Simulation summary

orthorhombic KLaTi2O6 (Imm2) by DFT-r2SCAN (remark: doubtful) => harmonic average of the effective mass of holes over crystal directions 1.913 m_e
CdZn3S3Te (Cm) by WC (remark: doubtful) => harmonic average of the effective mass of holes over crystal directions 0.443 m_e
monoclinic RbVOBr2Cl2 (C2) by DFT-r2SCAN (remark: doubtful) => harmonic average of the effective mass of holes over crystal directions 3.162 m_e
trigonal AlGeTe3 (P-31m) by rVV10 (remark: doubtful) => harmonic average of the effective mass of holes over crystal directions 0.542 m_e